Simulation summary

rhombohedral BaLaNO(11-20) surface (R3m), 9.4 Å thick film; r²SCAN+rVV10; calculated band gap: 1.08 eV
triclinic Ga6N2PAs3 (P1), S on the N site (site 2 of 2), substituted fraction x = 1/4; LDA (remark: doubtful: it includes the strain energy of another functional's geometry); substitution energy: -0.67 eV
tetragonal YNi2Cu4(1 0 1) surface (I4/mmm), 11.3 Å thick film; mBEEF; density of states within about 0.2 eV of the Fermi level: 0.543 states/eV per atom
half-Heusler ZrNiGe(1 1 0) surface, 8.2 Å thick film; HSE06 (remark: doubtful: it includes the strain energy of another functional's geometry); surface energy: 2.32 J/m2